Computed values

Crystal & Symmetry & Case & Theory & Hole conductivity effective mass (directional harmonic mean) [m_e] & Strain energy E_s [meV atom⁻¹] & Mean in-plane stress (negative in compression) [GPa] \\
\hline
NaLiBa₂As₂ (sodium lithium barium arsenide) & P-62m & (10-10) in-plane biaxial strain of -1.5% & PBE & 0.260 & 2.387 & -0.851 \\